We ran RPBE//rev-vdW-DF2 on atomic Nb adsorbate on the NbSi2(10-12) surface with Si termination (remark: the same calculation in rev-vdW-DF2 missed its lab check; the surface itself rearranges) and found that its formation energy, Nb(s) reference is 0.16 eV.